DFT results

Task: estimate the harmonic transition-state theory on rev-vdW-DF2 result for dissociation of adsorbed BH into B* and H* on Mo(110) at a B precoverage of 23.2 nm⁻² (slab area 1.12 × 10⁻¹⁴ cm² per cell) (remark: this method missed its lab check on clean surfaces' barriers).
Answer: log10(kf/s⁻¹) at 200 °C 12.8, log10(kf/s⁻¹) at 300 °C 12.8, log10(kf/s⁻¹) at 400 °C 12.8 and 300 °C reverse rate constant per site at unit coverages, log10(k/s⁻¹) 8.8